Calculations on RuAl (Pm-3m) (in shear on (110) along [001], other stresses relaxed) with r2SCAN meta-GGA (remark: run without spin, though a magnetic state lies lower at the highest stress) yield a min. phonon freq. (14% shear strain, small-supercell q-points, excl. Γ acoustic modes, imaginary if < 0) of 2.05 THz and a min. phonon freq. (17.5% shear strain, small-supercell q-points, excl. Γ acoustic modes, imaginary if < 0) of 1.06 THz.